Calculated properties

crystal, space group, method, result
AgSn, P2_1/m, DFT-r2SCAN, unscreened intraband plasma energy 7.79 eV; lowest bare plasma energy over all polarisations 7.03 eV; lowest plasmon energy ħω_pl 11.05 eV; plasmonic quality factor −ε1/ε2 at 633 nm 0.87; total solar absorptance of an opaque surface 23 %; luminous transmittance of a 10 nm thick film 20 %
CaLa2YBi4, P2/m, r2SCAN+rVV10, unscreened intraband plasma energy 2.58 eV; lowest bare plasma energy over all polarisations 2.42 eV; lowest plasmon energy ħω_pl 12.69 eV; total solar absorptance of an opaque surface 61 %; luminous transmittance of a 10 nm thick film 48 %; spectral width of the hyperbolic regime 0.00 eV